DFT results

LiIO3 [P63], neutral Li-on-I antisite, 30-atom cell by DFT-PBE => total spin moment ms of the cell 2 Bohr magnetons, largest atomic spin magnetic moment 0.187 Bohr magnetons
SnGe3Si2N8 [Pm], C substituting for N (site 1 of 8), 6.25% C by DFT (r2SCAN) => total spin moment ms of the cell 1 Bohr magnetons, largest atomic spin magnetic moment 0.403 Bohr magnetons
Sr2H2ClBr [P4mm], neutral Br self-interstitial, 24-atom cell by DFT-PBEsol => total spin moment ms of the cell 1 Bohr magnetons
SrSnO3 [Imma], neutral Sn vacancy, 30-atom cell by PBEsol+D3(BJ) => total spin moment ms of the cell 4 Bohr magnetons, largest atomic spin magnetic moment 0.493 Bohr magnetons
thortveitite-type Mg2As2O7, P substituting for O (site 2 of 3), 4.76% P by DFT-PBE => total spin moment ms of the cell 1 Bohr magnetons, largest atomic spin magnetic moment 0.380 Bohr magnetons
Na2TaNbO6 [R3], neutral Ta self-interstitial, 40-atom cell by AM05 => total spin moment ms of the cell 1 Bohr magnetons, largest atomic spin magnetic moment 0.583 Bohr magnetons
H2Cd2O2BrCl [P3m1], Se substituting for Br, 1 in 4 by DFT-PBE (remark: doubtful) => total spin moment ms of the cell 0.370 Bohr magnetons, largest atomic spin magnetic moment 0.222 Bohr magnetons
CoNiTi2O6 [R3], neutral Ti vacancy (site 2 of 2), 40-atom cell by r²SCAN+rVV10 (remark: not the ground state) => total spin moment ms of the cell 20 Bohr magnetons, largest atomic spin magnetic moment 2.764 Bohr magnetons